Formula	Space group	Theory	Surface energy [J m⁻²]
(110)-oriented Lu4Pd3 surface	I4/mmm	r²SCAN+rVV10	1.35